First-principles data

r2SCAN predicts that Ti4Al2ON (P-3m1) has a shear elastic modulus of 116 GPa and a Young's modulus of 283 GPa.
r2SCAN+U gives Cu3Ge4K2O14Si (P-1) a shear elastic modulus of 35 GPa and a Young's modulus of 89 GPa.
r2SCAN gives Hf4N8Zr3 (C2/m) a shear elastic modulus of 172 GPa and a Young's modulus of 418 GPa.
r2SCAN predicts that HfZrSb (I4/mmm) has a shear elastic modulus of 38 GPa and a Young's modulus of 104 GPa.
r2SCAN predicts that Co3Ge2Mn (P-3m1) has a shear elastic modulus of 88 GPa and a Young's modulus of 228 GPa.
r2SCAN+U predicts that MgO12P3TiV (R3c) has a shear elastic modulus of 60 GPa and a Young's modulus of 157 GPa.
r2SCAN gives Ba2TiO4 (P21/c) a shear elastic modulus of 32 GPa and a Young's modulus of 82 GPa.
r2SCAN gives AgCd4Pt2 (R-3m) a shear elastic modulus of 24 GPa and a Young's modulus of 66 GPa.